According to PBE, AlGa₃O₆ (Cm, No. 8) (under uniaxial strain of -1% in the [001] direction) has a distance from gallium to the furthest atom in its first coordination sphere of 2.093 Å and a ⟨ε⊥⟩ of 0.305 %. According to GW (G0W0@PBE), LiO₂Sb (P4mm, No. 99) has a calculated E_gap of 2.45 eV. At the r²SCAN+D3(BJ)-ATM level, O₈Si₃Sn (Cmmm, No. 65) shows a mean atomic volume of 8.8 Å3/atom. According to PBEsol, AsSSe₂Tl₃ (Cm, No. 8) (external pressure of 4 GPa) has a distance from selenium to the furthest atom in its first coordination sphere of 2.414 Å and a relative volume change of -10.66 %. According to MACE-MPA-0 (machine-learned potential), C₂NbSi (P6₃mc, No. 186) has a c44 of 53.93 GPa. At the LDA level, ZrVCSn (P3m1) shows a mean atomic volume of 18.4 Å3/atom. At the rVV10 level, Cl₆HfPb (Pmma, No. 51) shows a mass density of 4.488 g/cm^3, a mean nearest-neighbour distance of 2.682 Å, a lattice parameter a of 6.570 Å, a lattice parameter b of 10.72 Å, a c of 6.284 Å and a mean Hf-site bond distance (CN = 6) of 2.542 Å. According to PBE+D3(BJ), Ga₂SeTe (P6̄m2, No. 187) (5% unlike-species pairs, P6̄m2 ordering) (remark: doubtful) has an electron effective mass of 0.09 m_e. According to SevenNet-0 (machine-learned potential), C₄CrTi₄V (C2/m, No. 12) (-3.6% biaxial (001) strain at constant perpendicular cell length) has an energy difference ΔE with respect to the unstrained lattice of 38.75 meV atom⁻¹ and an average of the two in-plane principal stresses (tension taken as positive) of -15.89 GPa. At the PBEsol level, TiO₂ (titania) (P6₂22, No. 180) shows a one-third of the trace of the high-frequency dielectric tensor of 3.663. As measured, TiO2 (rutile, P42/mnm) has an electronic permittivity of 7.37 (weighted mean over directions). At the LDA level, MoSe₈W₃ (Imm2, No. 44) (under biaxial strain of +0.5% in the (001) plane) shows a calculated E_gap of 0.84 eV. According to HSE06@PBE, Ge₃O₈Sn₅ (Cm, No. 8) (remark: doubtful: the cell's symmetry or starting geometry may have kept it from a lower structure) has a calculated Eg (direct) of 2.483 eV. According to PBEsol, LiSnSb (Cmc21) has a D(E) averaged from about 0.2 eV below to about 0.2 eV above EF of 0.291 states/eV per atom. At the HSE06@PBE level, Al₃B₅N₈ (Pmm2, No. 25) shows a calculated Eg (direct) of 4.826 eV. According to r2SCAN, Re₂W (Fmmm, No. 69) (remark: doubtful) has a mean Fermi velocity ⟨vF⟩ of 6.843 10⁵ m/s. According to PBE, Cr₂Ga₃Hf₃ (P6₃/mcm, No. 193) has a lattice parameter a of 7.754 Å and a c of 5.162 Å.